Computed values

With hybrid DFT (HSE06), we obtain for In on Sn's site next to a vacancy of O in rutile SnO2 (P42/mnm) (in its lowest form at each charge) (remark: not checked against measurements) a relaxation volume (charge +1, Fermi level at the valence band top) of 4.2 Å³, a relaxation volume (charge +1, Fermi level at the conduction band bottom) of 13.0 Å³, a slope of the formation energy with tensile biaxial strain in the (001) plane (charge +1, Fermi level at the valence band top) of -36 meV/% and a slope of the formation energy with tensile strain under uniaxial stress along [100] (charge +1, Fermi level at the valence band top) of -7 meV/%. Calculations on oxygen vacancy near the interface of germanium (001) with Al2O3 (1.4 Å into the amorphous Al2O3 from interface 1, the upper (001) face of Ge against Al2O3, at a site bonded to 1 Al + 1 Ge) with hybrid DFT (HSE06) (remark: one site in one model) yield a net spin moment (charge state 0) of 0.00 μB and a shortest distance across the vacancy, Ge-Al (charge state 0) of 4.76 Å. With DFT (r2SCAN), we obtain for an O atom (bonded to 2 In and 2 Ga; 3.44 Å from the defect) at an O vacancy holding one H (charge -1; as H on metal; the missing O was bonded to 2 In and 1 Ga; nearest metals In at 1.4 Å, In at 1.9 Å, Ga at 2.2 Å, In at 3.4 Å and In at 3.4 Å) in a-In-Ga-O (cation ratio In:Ga = 2:1) (remark: not checked against measurements; a learned potential made the glass; metals trap two of the electrons, and in HSE06 such forms are almost never as stable as charge +1; without the cell's charged background, about 0.2 eV higher per unit of positive charge; with the core hole its sign may differ) an initial-state O 1s binding-energy shift (relative to its element's mean in the defect-free film) of 0.26 eV and an initial-state O 1s binding-energy shift (relative to the same atom without the defect) of -0.07 eV. Calculations on CH3C(CH3)O on Rh(111) with RPBE//rev-vdW-DF2 (remark: the same calculation in rev-vdW-DF2 missed its lab check) yield an adsorption energy (negative if bound) of 0.37 eV and a formation energy (against CH4(g), H2O(g) and H2(g)) of 3.55 eV. Calculations on Cl on S's site in free-standing monolayer 1T-HfS2 with dielectric-dependent range-separated hybrid r2SCAN (remark: a shallow level, mostly set by the cell's size; depends on the cell's size; such values missed their lab check) yield a transition level above valence band (+1/0) of 2.38 eV, a transition level below conduction band (+1/0) of 0.68 eV and a transition level relative to the vacuum level (+1/0) of -5.12 eV. With DFT-PBEsol, we obtain for Sc at the Al site in the (111)-oriented Al3Sc/TiN coincidence-lattice interface with N-terminated TiN (one antisite atom per 0.87 nm², matched at 1:4 surface cells, rotated by 0°, TiN strained by -3.4% and -3.4%) (remark: the same calculation in r2SCAN missed its lab check; an idealized interface, with no sites tried inside the TiN; the conductor would break within itself first) a Rice-Wang change in the work of separation per antisite atom (negative if embrittling) (antisite atom on the TiN fracture surface) of -3.44 eV. With HSE06 ΔSCF on r2SCAN geometries, we obtain for a complex of a native O interstitial and a Sn-for-Ga substitution in monoclinic Ga2O3 (charge -1, on the O site with 3 Ga at 1.84 to 1.94 Å and the Ga site with 6 O at 1.94 to 2.07 Å, atom: Ga with 5 O at 1.86 to 1.96 Å, 2.0 Å from the defect) (remark: such values missed their lab check, which had only other elements) a core-level Ga 2p binding-energy shift (relative to the same site in the perfect crystal) of -0.68 eV and a core-level Ga 2p binding-energy shift (relative to the mean over Ga's sites in the perfect crystal) of -0.64 eV. Calculations on gaseous RuCl2(OH) (name: dichloro(hydroxo)ruthenium) with ωB97X-D3(BJ) (remark: a ground state's spin is unsure) yield a zero-point energy of 0.417 eV, a lowest harmonic wavenumber of 60 cm-1 and a highest harmonic wavenumber of 3852 cm-1. With rev-vdW-DF2, we obtain for the reaction Ti(N(CH3)2)2(NH)Cl2* → Ti(N(CH3)2)2(NH)Cl* + Cl* on N/Ti-terminated TiN(100) (remark: this method puts whole depositions too far uphill) a reaction energy (each species adsorbed separately) of -0.22 eV. With PBEsol + Landauer transport, we obtain for interstitial H at the asymmetric 52.2° grain boundary (3 -4 0)/(2 -11 10) (Σ75) in bcc Mo (site ranked 66 of 210 from the most stable by a learned potential, 0.67 solute atoms per nm²) (remark: the same calculation in r2SCAN missed its lab check on pure metals' clean boundaries) a specific resistance added to the clean boundary's of 0.014 fΩ m², a specific resistance of 0.920 fΩ m², a mean electron reflection probability (incident from the (3 -4 0) grain) of 53.2 %, a mean electron reflection probability (incident from the (2 -11 10) grain) of 52.4 % and a Landauer conductance per area of 0.5739 ×10¹⁵ S/m². With transition-state theory on ωB97M-V//r2SCAN+rVV10, we obtain for the reaction Ru(tmm)(CO)3 → Ru(tmm)(CO)2* + CO (Ru(tmm)(CO)3 = tricarbonyl(trimethylenemethane)ruthenium) at a full inhibitor layer of butylphosphonic acid (bound by BuPO3H2 + OH* → PC4H10O3* + H2O; 5.4 per nm²) on amorphous Al2O3 with 7.2×10¹⁴ OH/cm² (1.11 nm² cell, gas at 10 Pa) (remark: not checked against measurements; a structure isn't fully relaxed; a surface atom is drawn up, over an unknown barrier; from a constrained structure, not a true saddle; one patch of a glass that a learned potential made; the final products' energy is unknown; the reference layer relaxed to a lower form; the slab has a lower form; with estimated vibrations) a log10 of the net rate per site in s⁻¹, ignoring competing reactions (150 °C) of -177.4, a log10 of the net rate per site in s⁻¹, ignoring competing reactions (250 °C) of -143.6 and a log10 of the net rate per site in s⁻¹, ignoring competing reactions (350 °C) of -120.6. With PBEsol on HSE06 geometries, we obtain for a complex of an In monovacancy and a N-for-O substitution in InGaZnO4 (P2/m) (Ga and Zn ordered in rows, charge 0, spin 1, on the In site with 6 O at a mean 2.19 Å and the O site with 1 Ga and 3 In at a mean 2.15 Å, about C1 symmetry, nucleus: In with 5 O at 2.10 to 2.24 Å and 1 N at 2.36 Å, 2.36 Å from the atom with the most spin) a quadrupole coupling eQVzz/h of ¹¹⁵In of 173 MHz and a net spin on the atom (in its Voronoi cell) of 0.046 electrons. With DFT (LDA), we obtain for Mg:Hf0.5Zr0.5O2 in the antipolar Pbca phase, 3.12 cation% Mg, with compensating V_O on 1.56% of O sites (clamped to the polar phase's (001) plane at -1% biaxial strain, in its own lowest orientation, one quasi-random Zr16Hf15MgO63 cell) (remark: not checked against measurements) an energy relative to the polar Pca21 film of -16.7 meV per formula unit. Calculations on antipolar Pbca-HfO2 with 12.5% of the host cations replaced by gadolinium and 12.5% by niobium (stress-free, one quasi-random Hf24Gd4Nb4O64 cell) with HSE06 on r2SCAN+rVV10 geometries (remark: not checked against measurements; 4f levels left out) yield a highest filled level relative to the polar Pca21 phase's (aligned at the anions) of 0.00 eV and a lowest empty level relative to the polar Pca21 phase's (aligned at the anions) of -0.18 eV. With r2SCAN+rVV10, we obtain for EtOH adsorbed on chlorinated monoclinic HfO2(-111), with 2.3 terminal Cl and 6.9 bridging Cl per nm² (coverage 0.76 per nm², intact) (remark: not checked against measurements) an adsorption energy (negative if bound) of -0.61 eV. Calculations on Ti on Al's site in IrAl (Pm-3m) with r2SCAN + defect scattering theory (remark: not checked against measurements; spin-orbit coupling would change it) yield a residual resistivity in the dilute limit of 12.6 μΩ cm per at.%. Calculations on a near-interface Si dangling bond backed by three O, SiO2 on Si0.5Ge0.5(001) strained to Si (3.2 Å into the amorphous SiO2 from interface 2) with HISS (remark: one site in one model; the same calculation in HSE06 missed its lab check) yield an effective correlation energy U (charge 0) of 1.63 eV. Calculations on c-CH2CH2CH2CH2CH on Ti5Si3(0001) with mixed Si/Ti termination with rev-vdW-DF2 (remark: this method missed its lab check; the program warned about an electronic state) yield a formation energy (against CH4(g) and H2(g)) of 2.16 eV. With rev-vdW-DF2, we obtain for Mo(NH2)(HF)* → Mo(NH2)* + HF* on the Mo/N-terminated β-Mo2N(001) surface (remark: this method missed its lab check; only an estimate, as no saddle converged) an activation barrier from the adsorbed reactant of 0.28 eV. Calculations on a complex of an interstitial C atom and a substitutional Ga atom in c-Si (net spin 0 μB at charge +1 and 1 μB at charge 0, in a metastable form at charge 0) with HISS (remark: it has rearranged away from the named sites; one vibration describes it poorly; from an extrapolated curve; such barriers missed their lab check, and real ones can be far lower) yield a classical capture barrier from the configuration-coordinate curves (electron capture at charge +1) of 0.02 eV and a Marcus capture barrier (electron capture at charge +1) of 0.02 eV. Calculations on polar orthorhombic (Pca21) Hf0.5Zr0.5O2 with S on 6.25% of the anion sites (stress-free, one quasi-random Hf16Zr16O60S4 cell) with DFT-PBEsol (remark: not checked against measurements) yield a mean optical permittivity of 5.82. With ωB97M-V without VV10//ωB97X-D3(BJ), we obtain for gaseous MoCl4(PMe3)2 (name: tetrachlorobis(trimethylphosphine)molybdenum) a dipole moment of 0.34 D. Calculations on gaseous CrCp⁻ (septet, anion of: (cyclopentadienyl)chromium) with ωB97M-V//ωB97X-D3(BJ) (remark: the quintet is spin-contaminated, so the true gap may differ much) yield an electronic energy of the quintet relative to the septet of 0.31 eV. With PBE0-D3(BJ)//ωB97X-D3(BJ), we obtain for the gas-phase dissociative electron attachment e⁻ + BEt → B + C2H5⁻ (remark: not checked against measurements) a thermochemical threshold energy at 0 K of 4.07 eV.